{"formula": "Ge₂SiN₄", "sg": "Pm", "case": "Al_{Ge} (site 2 of 4), 1 in 8", "xc": "PET-OMat-S (machine-learned potential)", "substitutional energy [eV]": -1.54}
{"formula": "MoSSe", "sg": "P6̄m2", "case": "Sb_{Mo} (next to 6 S), 1 in 8", "xc": "r2SCAN+D3(BJ)", "substitutional energy [eV]": 4.89}
{"formula": "Si₆C₅Ge", "sg": "P1", "case": "N_{C} (site 3 of 5), 1 in 10", "xc": "PBE", "substitutional energy [eV]": 0.09}
{"formula": "Sr₃Si₂Sb₄", "sg": "C2/c", "case": "Se_{Sb} (next to 1 Si), 1 in 16", "xc": "r2SCAN", "substitutional energy [eV]": -1.04}
{"formula": "Ca2Be4As3P", "sg": "P1", "case": "Si substituting for As (site 2 of 3), 1 in 15", "xc": "MS2", "remark": "doubtful: it includes the strain energy of another functional's geometry", "substitutional energy [eV]": 2.18}
{"formula": "HgZn₂MgSe₄", "sg": "Pmm2", "case": "Cl_{Se} (next to 2 Hg and 2 Zn), 1 in 16", "xc": "PBE+D3(BJ)", "remark": "doubtful: it includes the strain energy of another functional's geometry", "substitutional energy [eV]": 0.25}
{"formula": "ordered Sn₀.₂Si₀.₃Ge₀.₅", "sg": "Cm", "case": "Sb_{Ge} (site 2 of 5), 1 in 15", "xc": "LAK", "remark": "doubtful: it includes the strain energy of another functional's geometry", "substitutional energy [eV]": 0.65}
{"formula": "zinc-blende ZnTe", "case": "Sb_{Te}, 1 in 16", "xc": "AM05", "remark": "doubtful: it includes the strain energy of another functional's geometry", "substitutional energy [eV]": 1.55}